With r2SCAN, we obtain for Ba2PbCeO6 (No. 148) an electron effective mass m_n* (density of states) of 23 m₀, an effective DOS N_c (T = 300 K) of 2.8e+21 per cm³, an energy difference between the first and second conduction bands of 0.04 eV, an effective hole mass of 1.4 m₀, a hole density-of-states effective mass of 7.3 m₀ and a valence band effective density of states N_v at 300 K of 5e+20 per cm³. With r2SCAN+rVV10, we obtain for Ba2ZnCl6 (No. 14) an electron effective mass m_n* (density of states) of 0.72 m₀, an effective DOS N_c (T = 300 K) of 1.5e+19 per cm³, an energy difference between the first and second conduction bands of 0.46 eV, an effective hole mass of 5.4 m₀, a hole density-of-states effective mass of 6.1 m₀ and a valence band effective density of states N_v at 300 K of 3.8e+20 per cm³. With r2SCAN, we obtain for Sc4Hf3O12 (P-1) an electron effective mass m_n* (density of states) of 3.8 m₀, an effective DOS N_c (T = 300 K) of 1.8e+20 per cm³, an energy difference between the first and second conduction bands of 0.02 eV, an effective hole mass of 4.3 m₀, a hole density-of-states effective mass of 8.5 m₀ and a valence band effective density of states N_v at 300 K of 6.2e+20 per cm³. With r2SCAN+rVV10, we obtain for C14H10FNO2 (P21) an electron effective mass m_n* (density of states) of 6.6 m₀, an effective DOS N_c (T = 300 K) of 4.2e+20 per cm³, an energy difference between the first and second conduction bands of 0.00 eV, an effective hole mass of 3.7 m₀, a hole density-of-states effective mass of 6.5 m₀ and a valence band effective density of states N_v at 300 K of 4.1e+20 per cm³. With r2SCAN+rVV10, we obtain for NaYSn2Br8 (No. 10) an electron effective mass m_n* (density of states) of 1.7 m₀, an effective DOS N_c (T = 300 K) of 5.5e+19 per cm³, an energy difference between the first and second conduction bands of 0.06 eV, an effective hole mass of 1.2 m₀, a hole density-of-states effective mass of 2.5 m₀ and a valence band effective density of states N_v at 300 K of 1e+20 per cm³. Calculations on C8H10N4 (P21/c) with r2SCAN+rVV10 yield an electron effective mass m_n* (density of states) of 5.1 m₀, an effective DOS N_c (T = 300 K) of 2.9e+20 per cm³, an energy difference between the first and second conduction bands of 0.00 eV, an effective hole mass of 2.6 m₀, a hole density-of-states effective mass of 2.9 m₀ and a valence band effective density of states N_v at 300 K of 1.3e+20 per cm³. With r2SCAN, we obtain for Lu3AlO6 (No. 148) an electron effective mass m_n* (density of states) of 0.41 m₀, an effective DOS N_c (T = 300 K) of 6.6e+18 per cm³, an energy difference between the first and second conduction bands of 0.50 eV, an effective hole mass of 3.0 m₀, a hole density-of-states effective mass of 7.1 m₀ and a valence band effective density of states N_v at 300 K of 4.8e+20 per cm³. Calculations on Ag3AsSe3 (R3c) with r2SCAN yield an electron effective mass m_n* (density of states) of 0.99 m₀, an effective DOS N_c (T = 300 K) of 2.5e+19 per cm³, an energy difference between the first and second conduction bands of 0.32 eV, an effective hole mass of 0.49 m₀, a hole density-of-states effective mass of 0.51 m₀ and a valence band effective density of states N_v at 300 K of 9.3e+18 per cm³. With r2SCAN+rVV10, we obtain for C13H12O2S2 (No. 2) an electron effective mass m_n* (density of states) of 10 m₀, an effective DOS N_c (T = 300 K) of 7.9e+20 per cm³, an energy difference between the first and second conduction bands of 0.01 eV, an effective hole mass of 4.3 m₀, a hole density-of-states effective mass of 5.1 m₀ and a valence band effective density of states N_v at 300 K of 2.9e+20 per cm³. Calculations on CsCdAsS3 (No. 14) with r2SCAN+rVV10 yield an electron effective mass m_n* (density of states) of 4.4 m₀, an effective DOS N_c (T = 300 K) of 2.3e+20 per cm³, an energy difference between the first and second conduction bands of 0.00 eV, an effective hole mass of 4.8 m₀, a hole density-of-states effective mass of 5.9 m₀ and a valence band effective density of states N_v at 300 K of 3.6e+20 per cm³. With r2SCAN+rVV10, we obtain for Sr2Cu2Cl7 (No. 12) an electron effective mass m_n* (density of states) of 2.6 m₀, an effective DOS N_c (T = 300 K) of 1e+20 per cm³, a gap to the next-higher conduction band in the same spin channel of 3.67 eV, an energy of the opposite-spin conduction band minimum above the CBM of 3.43 eV, an effective hole mass of 3.1 m₀ and a hole density-of-states effective mass of 2.4 m₀. Calculations on GaAlTe3 (No. 9) with r2SCAN+rVV10 yield an electron effective mass m_n* (density of states) of 0.40 m₀, an effective DOS N_c (T = 300 K) of 6.4e+18 per cm³, an energy difference between the first and second conduction bands of 0.43 eV, an effective hole mass of 0.56 m₀, a hole density-of-states effective mass of 1.1 m₀ and a valence band effective density of states N_v at 300 K of 3e+19 per cm³.